First-principles data

According to DFT-r2SCAN, RbCaScF6 (Imma, No. 74) has an electron mass (along a) of 0.64 m_e, an electron mass (along b) of 0.66 m_e and an electron mass (along c) of 0.67 m_e.
At the r²SCAN+rVV10 level, PaNCl (Pmmn, No. 59) shows an electron mass (along b) of 2.4 m_e, an electron mass (along a) of 2.6 m_e and an electron mass (along c) of 5.1 m_e.
At the r²SCAN+rVV10 level, PtI3 (C2/c, No. 15) shows an electron mass (at 13° from [101]) of 0.32 m_e, an electron mass (along b) of 0.35 m_e and an electron mass (at 24° from [10−1]) of 0.75 m_e.
According to DFT-r2SCAN, Nb3O7F (Pnma) has an electron mass (along c) of 0.40 m_e, an electron mass (along b) of 1.2 m_e and an electron mass (along a) of 7.0 m_e.
According to DFT-r2SCAN, Ba2Mg3F10 (C2/m, No. 12) has an electron mass (at 21° from the normal to the ab plane) of 0.47 m_e, an electron mass (along b) of 0.54 m_e and an electron mass (at 21° from a) of 0.58 m_e.
At the r²SCAN+rVV10 level, CsCaYCl6 (P312, No. 149) shows an electron mass (in the ab plane) of 4.6 m_e and an electron mass (along c) of 11 m_e.
According to r²SCAN+rVV10, CdPaCl6 (R-3, No. 148) has an electron mass (in the ab plane) of 4.9 m_e and an electron mass (along c) of 2.6 m_e.
According to DFT-r2SCAN, LaGaOSe2 (Pca21, No. 29) has an electron mass (along c) of 0.99 m_e, an electron mass (along a) of 1.1 m_e and an electron mass (along b) of 11 m_e.
According to r²SCAN+rVV10, Al2RhBr8 (C2/m, No. 12) has an electron mass (along b) of 3.8 m_e and an electron mass (at 4° from the normal to the bc plane) of 14 m_e.
At the DFT-r2SCAN level, ZnGa2Se4 (P-42m, No. 111) shows an electron mass (in the ab plane) of 0.17 m_e and an electron mass (along c) of 0.18 m_e.
At the r²SCAN+U+rVV10 level, TlMnPuCl6 (P-31c, No. 163) shows an electron mass (in the ab plane) of 31 m_e.
According to DFT-r2SCAN, PbLa2S4 (I-42d, No. 122) has an electron mass (in the ab plane) of 1.0 m_e and an electron mass (along c) of 0.42 m_e.